First-principles data

## 4H-silicon carbide [P6_3mc], B_Si-H_i associate, 4H polytype, charge -1, spin 1/2, on the hexagonal site of Si, about C3v symmetry, nucleus: C with 4 Si at 1.88 to 1.91 Å, 4.33 Å from the atom with the most spin, mean of 3 alike
HSE06 results
¹³C isotropic hyperfine parameter a_iso: 28.2 MHz
dipolar ¹³C hyperfine coupling constant T (A∥ = a_iso + 2T): 1.40 MHz
Voronoi spin population of the atom: 0.017 electrons
atomic s spin population ρ_s (PAW sphere): 0.004 electrons
p-projected spin magnetization within the atom's PAW sphere: 0.008 electrons

## cubic diamond (carbon), F_C, charge +2, spin 1/2, about C3v symmetry, nucleus: C with 3 C at 1.47 to 1.48 Å, with the most spin, mean of 3 alike
PBEsol on HSE06 geometries results
¹³C isotropic hyperfine parameter a_iso: 30.0 MHz
dipolar ¹³C hyperfine coupling constant T (A∥ = a_iso + 2T): 25.3 MHz
Voronoi spin population of the atom: 0.207 electrons